DFT results

mBEEF predicts that V₃GaO₈ (space group #8) (uniaxial strain ∥ [010]: -3.6%, transverse dimensions constant) has a theoretical band gap of 0.00 eV.
HSE06 hybrid DFT gives Sc6NiRu2Ir3 (space group C2/m) (+2% uniaxial strain along [010]) a theoretical band gap of 0.00 eV.
LDA+U gives EuBi2O4I (space group P4/mmm) a theoretical band gap of 1.28 eV.
HISS gives LaRu₂B₂ (space group #70) a theoretical band gap of 0.00 eV.
RS-DDH+SOC predicts that Hf3Pt2SSe9 (space group P3m1) has a theoretical band gap of 0.56 eV.
HISS gives Hg₅S₄Te (space group #119) a theoretical band gap of 0.31 eV.
DFT (PBEsol) predicts that BaAsO₃ (space group #225) has a theoretical band gap of 0.39 eV.
DFT (PBEsol) gives BaTaNO2 (space group P4mm) (remark: doubtful: two programs disagree under PBEsol) a theoretical band gap of 0.97 eV. As measured, BaTaNO2 (Pm-3m) has an optical gap of 1.9 eV (powder, optical absorption edge).
HISS+SOC predicts that cubic double perovskite Ba₂ZnWO₆ has a theoretical band gap of 5.30 eV.
GW (G0W0 from PBEsol) gives MgCN₂ (space group #194) (+2.25% [11̄00]/[0001] shear strain) a theoretical band gap of 6.12 eV.
HSE06 hybrid DFT predicts that Ga₅AlP₂As₄ (space group #146) (ε_[11̄00] = +3.6%, uniaxial) has a theoretical band gap of 1.29 eV.
HSE06 hybrid DFT gives Ta₂CrMn₂Co (space group #12) a theoretical band gap of 0.00 eV.
HSE06 hybrid DFT predicts that Ca₂SSe (space group #123) ((001) in-plane biaxial strain of -1.5%) has a theoretical band gap of 3.14 eV.
HSE06 hybrid DFT gives RbO (space group Cmce) a theoretical band gap of 3.68 eV.
HISS predicts that BaSr₂Zn (space group #139) has a theoretical band gap of 0.00 eV.
HSE06 hybrid DFT predicts that BeZnTe₂ (space group #156) ((0001) in-plane biaxial strain of -2.25%) has a theoretical band gap of 2.35 eV.
r2SCAN+D4 predicts that Ga₆PAs₃Sb₂ (space group #156) has a theoretical band gap of 0.00 eV.
r2SCAN+D3(BJ) predicts that W3MoS2Se6 (space group Pmm2) has a theoretical band gap of 0.85 eV.
r2SCAN meta-GGA predicts that AlPSSe₃ (space group #1) has a theoretical band gap of 1.86 eV.
r2SCAN+D3(BJ) predicts that As4O2SeS3 (space group P1) has a theoretical band gap of 1.20 eV.
GW (G0W0 from r2SCAN) gives Cd₃Zn₃S₂Te₄ (space group #156) (+1.12% [11̄00]/[0001] shear strain) a theoretical band gap of 1.01 eV.
optB86b-vdW predicts that BiGaSO₆ (space group #149) has a theoretical band gap of 2.30 eV.
HSE06 hybrid DFT gives TiWGe (space group P-62m) a theoretical band gap of 0.00 eV.
DFT (PBEsol) gives TaHfMoRh (space group #99) a theoretical band gap of 0.00 eV.